Task: estimate the LDA result for RuCd₂ in P4/mmm (remark: doubtful).
Answer: density of states within about 0.2 eV of the Fermi energy 0.895 states/eV per atom and average v_F 3.546 10⁵ m/s

Q: What does evGW0@PBEsol give for NaScGeO₄ in I-4?
A: The theoretical bandgap energy is 6.66 eV.